Computed values

HSE06 hybrid DFT predicts that a Zn3PdY3Si2(10-10) slab (P-62m) (thickness t = 11.7 Å) has an electronic density of states near the Fermi level (within about 0.2 eV) of 0.345 states/eV per atom.

HSE06 hybrid DFT predicts that an Al3AgNi(11-20) slab (R3m) (thickness t = 8.5 Å) has an electronic density of states near the Fermi level (within about 0.2 eV) of 0.342 states/eV per atom.

DFT (PBEsol) predicts that the (100) surface of VW (Cmmm) (4.6 Å film) has an electronic density of states near the Fermi level (within about 0.2 eV) of 1.834 states/eV per atom.

r2SCAN meta-GGA predicts that a Zn3AuPt2(110) slab (P4/mmm) (thickness t = 4.0 Å) has an electronic density of states near the Fermi level (within about 0.2 eV) of 0.380 states/eV per atom.

HSE06 hybrid DFT gives the (010) surface of SrAuIn (Pnma) (4.7 Å film) an electronic density of states near the Fermi level (within about 0.2 eV) of 0.501 states/eV per atom.

r2SCAN meta-GGA predicts that Ni3PdGeSi (P3m1) has an electronic density of states near the Fermi level (within about 0.2 eV) of 0.533 states/eV per atom.

HSE03 gives a Pb6S5(110) slab (C2/m) (thickness t = 17.6 Å) an electronic density of states near the Fermi level (within about 0.2 eV) of 0.249 states/eV per atom.

HSEsol gives AlZn2PdY4 (R-3m) an electronic density of states near the Fermi level (within about 0.2 eV) of 0.499 states/eV per atom.

r2SCAN meta-GGA predicts that a ZnAuZr2(110) slab (P4/mmm) (thickness t = 6.6 Å) has an electronic density of states near the Fermi level (within about 0.2 eV) of 1.052 states/eV per atom.

vdW-DF-cx predicts that a film, in (10-11) orientation, of Pt4Co (~7 Å slab cut parallel to {733} of the cubic parent structure, with Ir occupying the outermost Pt sites) has an electronic density of states near the Fermi level (within about 0.2 eV) of 1.550 states/eV per atom, a spin polarization around the Fermi energy of -10.61 % and a maximum atom-resolved spin moment of 1.902 μ_B.

DFT (PBEsol) gives the (100) surface of Zr2Ge (I4/mmm) (3.9 Å film) an electronic density of states near the Fermi level (within about 0.2 eV) of 1.390 states/eV per atom.

r2SCAN+rVV10 predicts that a SnCo3Ta2(10-10) slab (P6_3/mmc) (thickness t = 8.6 Å) has an electronic density of states near the Fermi level (within about 0.2 eV) of 1.177 states/eV per atom.

HSEsol+SOC predicts that a film, in (001) orientation, of LaCa4Se5 (~15 Å slab cut parallel to {100} of the cubic parent structure, with Zn occupying the outermost Ca sites) has an electronic density of states near the Fermi level (within about 0.2 eV) of 0.117 states/eV per atom.

HISS gives the (100) surface of Ba2TaAs3 (Cmcm) (12.8 Å film) (remark: doubtful) an electronic density of states near the Fermi level (within about 0.2 eV) of 0.254 states/eV per atom.

DFT (PBEsol) predicts that a Sn3Au3K(001) slab (Pmmn) (thickness t = 9.3 Å) has an electronic density of states near the Fermi level (within about 0.2 eV) of 0.415 states/eV per atom.

TM predicts that NbCs2Br2I4 (C2/m) has an electronic density of states near the Fermi level (within about 0.2 eV) of 1.133 states/eV per atom.

HISS predicts that a NiPd4Mg5(101) slab (P4/mmm) (thickness t = 11.8 Å) (remark: doubtful) has an electronic density of states near the Fermi level (within about 0.2 eV) of 0.310 states/eV per atom.

HISS predicts that the (110) surface of Hf3Zr2CN4 (I4mm) (9.1 Å film) has an electronic density of states near the Fermi level (within about 0.2 eV) of 0.224 states/eV per atom.

HSE06 hybrid DFT gives an InPd7Sb2(100) slab (I4/mmm) (thickness t = 8.0 Å) an electronic density of states near the Fermi level (within about 0.2 eV) of 0.337 states/eV per atom.

DFT (PBEsol) gives HfTiAg2 (P4mm) an electronic density of states near the Fermi level (within about 0.2 eV) of 0.569 states/eV per atom, an average v_F of 4.076 10⁵ m/s, an arithmetic mean of the Voigt and Reuss shear moduli of 57.66 GPa, an aggregate Young's modulus Y (VRH) of 151.0 GPa, an elastic constant C11 of 174.4 GPa and an elastic constant C12 of 111.0 GPa.

HSE06 hybrid DFT predicts that a Zn2Y2Ca(101) slab (P4/mbm) (thickness t = 11.8 Å) has an electronic density of states near the Fermi level (within about 0.2 eV) of 0.848 states/eV per atom.

TM gives B1 uranium monoantimonide an electronic density of states near the Fermi level (within about 0.2 eV) of 2.316 states/eV per atom, an average v_F of 1.196 10⁵ m/s, a spin polarization around the Fermi energy of 81.04 % and a maximum atom-resolved spin moment of 2.432 μ_B. In experiments on USb (Fm-3m), the ordered moment is 2.82 μB (NaCl type, for U, extrapolated to 0 K, neutron diffraction).

HSE06 hybrid DFT gives the (110) surface of MgTiAuAg (F-43m) (11.4 Å film) an electronic density of states near the Fermi level (within about 0.2 eV) of 0.392 states/eV per atom.

r2SCAN meta-GGA predicts that an Ag3Pt2Sc3(10-10) slab (P-62m) (thickness t = 18.8 Å) has an electronic density of states near the Fermi level (within about 0.2 eV) of 0.652 states/eV per atom.